r2SCAN+rVV10 predicts that a Na2BaBi3ReO13(0001) slab (P-3, #147) has an ionization energy (IE) calculated with a semilocal XC functional of 9.52 eV and a semi-local DFT electron affinity (EA) of 7.76 eV.
r2SCAN+rVV10 predicts that the (0001) face of AlTe (aluminum monotelluride) (P63/mmc, #194) (against: TiO2) has an ionization energy (IE) calculated with a semilocal XC functional of 4.65 eV and a semi-local DFT electron affinity (EA) of 3.91 eV.
r2SCAN+rVV10 gives a NaLi2Ba3Lu2YO9(110) slab (C2221, #20) (remark: about 1.3 eV less on a face of like energy) an ionization energy (IE) calculated with a semilocal XC functional of 3.24 eV and a semi-local DFT electron affinity (EA) of -0.07 eV.
r2SCAN+rVV10 gives the (100) surface of Li2CaSiO4 (I-42m) an ionization energy (IE) calculated with a semilocal XC functional of 8.00 eV and a semi-local DFT electron affinity (EA) of 1.79 eV.
r2SCAN+rVV10 predicts that a Li3TlGa2O6(010) slab (Pmc21, #26) has an ionization energy (IE) calculated with a semilocal XC functional of 6.27 eV and a semi-local DFT electron affinity (EA) of 4.94 eV.
r2SCAN+rVV10 gives a Zn3GaS4Br(001) slab (I-4, #82) an ionization energy (IE) calculated with a semilocal XC functional of 7.36 eV and a semi-local DFT electron affinity (EA) of 5.56 eV.
r2SCAN gives the (201) surface of LuHfTaO6 (P212121) (against: GaAs) (remark: about 0.8 eV more on a face of like energy) an ionization energy (IE) calculated with a semilocal XC functional of 6.75 eV and a semi-local DFT electron affinity (EA) of 2.11 eV.
r2SCAN+rVV10 gives the (001) surface of BaSr4O5 (I4/m) an ionization energy (IE) calculated with a semilocal XC functional of 3.49 eV and a semi-local DFT electron affinity (EA) of 0.49 eV.
r2SCAN+rVV10 predicts that the (001) face of V2O5 (vanadia) (C2/m, #12) has an ionization energy (IE) calculated with a semilocal XC functional of 9.81 eV and a semi-local DFT electron affinity (EA) of 9.08 eV. When V2O5 (Pmmn) is measured, the electron affinity is 6.46 eV.
r2SCAN+rVV10 predicts that a CsPrTeCl2(101) slab (Pnma, #62) (against: GaAs) (remark: 4f levels left out) has an ionization energy (IE) calculated with a semilocal XC functional of 5.01 eV and a semi-local DFT electron affinity (EA) of 2.87 eV.
r2SCAN+rVV10 predicts that a V2W2O11(10-1) slab (P-1, #2) (remark: a learned potential puts a cut that couldn't be used 0.18 J/m² lower) has an ionization energy (IE) calculated with a semilocal XC functional of 8.23 eV and a semi-local DFT electron affinity (EA) of 6.81 eV.
r2SCAN+rVV10 predicts that a GeSi2O6(100) slab (Pbcn, #60) (against: GaAs) has an ionization energy (IE) calculated with a semilocal XC functional of 9.29 eV, a semi-local DFT electron affinity (EA) of 4.51 eV, a ΔE_c relative to GaAs without a hybrid functional of -0.42 eV, a hole barrier ΔE_v from GaAs with a semi-local functional of 4.17 eV and a minimum band offset relative to GaAs (semilocal DFT) of -0.42 eV.
r2SCAN+rVV10 predicts that a NaLaOTe(001) slab (P4/nmm, #129) has an ionization energy (IE) calculated with a semilocal XC functional of 3.39 eV and a semi-local DFT electron affinity (EA) of 0.88 eV.
r2SCAN+rVV10 gives the (001) surface of Hf2TiGeO8 (I-4) (against: Si) an ionization energy (IE) calculated with a semilocal XC functional of 8.02 eV and a semi-local DFT electron affinity (EA) of 4.30 eV.
r2SCAN gives a GeNb2MoS6(0001) slab (P6322, #182) (against: TiO2) an ionization energy (IE) calculated with a semilocal XC functional of 4.47 eV and a semi-local DFT electron affinity (EA) of 3.84 eV.
r2SCAN+rVV10 gives a TlHoSe2(0001) slab (R-3m, #166) (remark: 4f levels left out) an ionization energy (IE) calculated with a semilocal XC functional of 3.67 eV and a semi-local DFT electron affinity (EA) of 2.38 eV.